Computed values

[DFT (PBEsol)] Nb8Al in Fmmm, no. 69: elastic-constant Debye temperature T_D = 331.1 K
[DFT (PBEsol)] In3AlAs2Sb2 in Fmm2, no. 42: elastic-constant Debye temperature T_D = 231.9 K